| Formula | Space group | Case | Method | Remark | Result |
|---|---|---|---|---|---|
| amorphous multicomponent oxide with In, Ga and Zn cations in a mole ratio of 2:1:2 | - | O atom (neighbours Ga at 1.82 Å (which has 4 O), Zn at 2.02 Å (3 O), In at 2.31 Å (6 O), In at 2.42 Å (6 O); 3.15 Å from the defect) at an O vacancy holding one H (charge +1; as H on metal; the missing O was bonded to 3 In and 1 Zn; nearest metals In at 1.8 Å, Zn at 2.0 Å, In at 2.2 Å, Ga at 3.5 Å and Zn at 3.7 Å) | r²SCAN ΔSCF | not checked against measurements; a learned potential made the glass; includes a lasting rearrangement of the glass; without the cell's charged background, about 0.2 eV higher per unit of positive charge | XPS chemical shift ΔE_b of the O 1s level relative to its mean in the defect-free film 0.25 eV |
| Mo3Si | Pm-3n | Fe on Mo's site | r2SCAN meta-GGA | not checked against measurements | Fe impurity formation energy, referenced to bulk Fe and bulk Mo 1.07 eV |